Calculated properties

compound  system  functional  remark  desorption energy of the etch product [eV]
Pt(111) surface with an adatom  reaction PtCl2(NH3)2* → PtCl2(NH3)2(g) at the added Pt atom (originally bonded to 3 Pt), 1.67 nm² surface cell  r2SCAN+rVV10  not checked against measurements; a state may be metastable; its electronic state is in doubt; r2SCAN+rVV10's magnetism here may be an artefact  2.55
bare alpha-Al₂O₃(0001)  reaction AlCl3(py)2* + 3 H* (on O) → Al vacancy holding 3 H + AlCl3(py)2(g) (py = pyridine) at a top Al atom (originally bonded to 3 O), 1.37 nm² surface cell  r2SCAN+rVV10  not checked against measurements; a state may be metastable; crowded by its periodic images  2.70